First-principles data

Compound, Space group, Theory, Offset of the lowest direct gap above the band gap computed with DD-r²SCANH [eV]
Cs2CaBr4, No. 55, DD-r²SCANH with spin-orbit coupling, 0.00
Y2Th2O7, No. 166, DD-r²SCANH with spin-orbit coupling, 0.24
Mg3Al4Si3N10, No. 1, DD-r²SCANH, 0.32
YF3, No. 159, DD-r²SCANH with spin-orbit coupling, 0.00
CaLa2ZrO6, No. 146, DD-r²SCANH with spin-orbit coupling, 0.18
GaH2Br5, No. 1, DD-r²SCANH with spin-orbit coupling, 0.00
NaSbSe2, No. 15, DD-r²SCANH with spin-orbit coupling, 0.02
Rb2PtS2, No. 71, DD-r²SCANH with spin-orbit coupling, 0.62
SrSiO3, No. 221, DD-r²SCANH with spin-orbit coupling, 0.65
hafnon (HfSiO4), -, DD-r²SCANH with spin-orbit coupling, 0.39
RbLuMgF6, No. 216, DD-r²SCANH with spin-orbit coupling, 0.00
ZnAlAsTe, No. 31, DD-r²SCANH with spin-orbit coupling, 0.00
LiAuF4, No. 84, DD-r²SCANH with spin-orbit coupling, 0.01
Cs2NiO4, Pnma, DD-r²SCANH with spin-orbit coupling, 0.03
SrCO3, No. 160, DD-r²SCANH with spin-orbit coupling, 0.25
SrY2Te4, No. 10, DD-r²SCANH with spin-orbit coupling, 0.00
ordered Cs0.5Na0.5AsO3, No. 1, DD-r²SCANH with spin-orbit coupling, 0.14
Hg2GeSe4, No. 82, DD-r²SCANH with spin-orbit coupling, 0.00
CaZr(BO3)2, P63/m, DD-r²SCANH with spin-orbit coupling, 0.00
Ca2CuZn2As3, No. 194, DD-r²SCANH with spin-orbit coupling, 0.00
Rh2O3, No. 156, DD-r²SCANH with spin-orbit coupling, 0.00
KSbF6, R-3, DD-r²SCANH with spin-orbit coupling, 0.02
berlinite AlPO4, No. 152, DD-r²SCANH, 0.12
NaAuS4O14, No. 14, DD-r²SCANH with spin-orbit coupling, 0.00
ordered AgIn0.5Al0.5Se2, No. 82, DD-r²SCANH with spin-orbit coupling, 0.00
RbClO4, No. 141, DD-r²SCANH with spin-orbit coupling, 0.00